Simulation summary

[hybrid DFT (HSE06)] Rh6CoNiAl8 in I4/mmm, #139 (remark: doubtful: it includes the strain energy of another functional's geometry): energy of mixing ΔE_mix (reference states: Rh3CoAl4 and Rh3NiAl4, both in space group P4/mmm) = 28.05 meV per atom